Q: What does r2SCAN meta-GGA give for OsMn5 [Cmmm, No. 65] (remark: doubtful: it relaxed to a cell whose proportions differ from the given one's by over 8%)?
A: The density of electronic states g(E) within roughly 0.2 eV on either side of the Fermi level is 0.745 states/eV per atom, the spin polarization near E_F is -2.51 %, the arithmetic mean of the Voigt and Reuss shear moduli is 79.63 GPa, the Young's modulus (Voigt–Reuss–Hill average) is 194.9 GPa, the highest spin moment of any atom is 3.602 μ_B and the Poisson's ratio (Hill) is 0.224.

Task: estimate the Tersoff (force field) result for Si7Ge9 [P3m1, No. 156] (+1.6% axial strain in the [0001] direction).
Answer: lowest q = 0 optical phonon frequency ν_opt (minus sign if imaginary) 44.39 1/cm

As measured, unstrained Mg2SiO4 (forsterite, Pnma) has a band gap of 7.8 eV.
Q: What does r²SCANh give for magnesium orthosilicate (Mg2SiO4) [P-3m1, No. 164] (+3.6% axial strain in the [11-20] direction)?
A: The theoretical minimum direct band gap is 6.386 eV.

Q: What does PET-OMat-S (machine-learned potential) give for AlInZr4 [P-6m2, No. 187]?
A: The cell volume per atom is 21.6 Å³ per atom.

Q: What does DFT (PBEsol) give for AuK5Sb2 [R-3m, No. 166]?
A: The theoretical band gap E_g is 0.93 eV.

Q: What does AM05 give for Al2In2PSb3 [R3m, No. 160] (biaxially strained by -2% in the (0001) plane)?
A: The cell volume per atom is 29.1 Å³ per atom.

Q: What does HISS give for Zn2Pd3CdMg2 [Immm, No. 71]?
A: The theoretical band gap E_g is 0.00 eV.

Task: estimate the PET-OMAD-S (machine-learned potential) result for TiW3 [Pm-3n, No. 223].
Answer: formation energy per atom 0.04 eV atom⁻¹

Q: What does Stillinger-Weber (force field) give for ZnHg3STe3 [R3m, No. 160] (remark: without LO-TO splitting)?
A: The highest-frequency Γ mode without LO–TO splitting is 323 1/cm.

Task: estimate the SG4 result for V2CGe [R-3m, No. 166].
Answer: density of electronic states g(E) within roughly 0.2 eV on either side of the Fermi level 0.929 states/eV per atom and average band velocity magnitude at E_F 3.278 10⁵ m/s

Q: What does DFT-LDA give for scandium tantalate (ScTaO4) [C2/c, No. 15] (biaxially strained by -2.4% in the (001) plane)?
A: The theoretical band gap E_g is 3.64 eV.

Q: What does GW (G0W0 from HSE06) give for AgCa2O6I [R3, No. 146]?
A: The theoretical minimum direct band gap is 4.105 eV.